With r2SCAN ΔSCF, we obtain for a substitutional Ir impurity at the Si site (Ir_Si) in beta-Si3N4 (charge +1, atom: Ir with 4 N at 1.84 to 1.98 Å, part of the defect) (remark: such values missed their lab check, which had only other elements; the frozen core may make Ir's shifts too large) an initial-state part of the Ir 4f shift (relative to interstitial Ir at charge -3) of 7.49 eV.